{"formula": "In1 Na2 Nb1 S4", "sg": "#121", "xc": "r2SCAN+rVV10", "net spin moment [μ_B/atom]": 0.00}
{"formula": "C2 F4 Ti3 Zr1", "sg": "#6", "xc": "r2SCAN+rVV10", "solar absorptance α_s (flat surface) [%]": 46, "negative of the ratio of the real to the imaginary part of the permittivity at 633 nm": 0.00, "optical reflectivity at a wavelength of 633 nm [%]": 49}